NaSrZn₂F₈ in I4̄ was studied in DFT-r2SCAN, where its magnetic moment equals 0.1 μB/atom.